Task: estimate the DFT-HSE06 result for the La-Zn-Al compound La2Zn2Al3 (Cmcm, no. 63).
Answer: bulk modulus 65 GPa

Q: What does PET-OMAD-S (machine-learned potential) give for Pb8Sn2Se6Te3S (Pm, no. 6)?
A: The bulk modulus is 47 GPa.

Q: What does MACE-MPA-0 (machine-learned potential) give for In3Ga4P2As5 (Cm, no. 8)?
A: The bulk modulus is 61 GPa.

Task: estimate the MACE-MPA-0 (machine-learned potential) result for LaRhAsO (P4/nmm, no. 129).
Answer: bulk modulus 97 GPa

Task: estimate the HSEsol result for Ti6TlSnC2 (titanium thallium tin carbide) (Fm-3m, no. 225).
Answer: bulk modulus 177 GPa

Task: estimate the rVV10 result for Mo3S4Te2 (Cm, no. 8).
Answer: bulk modulus 50 GPa

Q: What does PET-OMat-S (machine-learned potential) give for the Y-Ag-Sn compound Y2Ag2Sn (P4/mbm, no. 127)?
A: The bulk modulus is 68 GPa.

Q: What does DFT-PBEsol give for IrRhGe4 (I41/amd)?
A: The bulk modulus is 148 GPa.

Q: What does DFT-PBEsol give for BaCa3Au2O4Cl2 (Pm, no. 6)?
A: The bulk modulus is 56 GPa.

Task: estimate the r²SCAN+D3(BJ) result for ZrTaNbMoS8 (Pmm2, no. 25).
Answer: bulk modulus 51 GPa

Task: estimate the SevenNet-0+D3(BJ) (machine-learned potential) result for CaSn2O3 (calcium tin oxide) (Pnma, no. 62).
Answer: bulk modulus 22 GPa

Q: What does DFT-PBEsol give for the Ba-Ir-Ga compound BaIrGa2 (P6_3/mmc, no. 194)?
A: The bulk modulus is 73 GPa.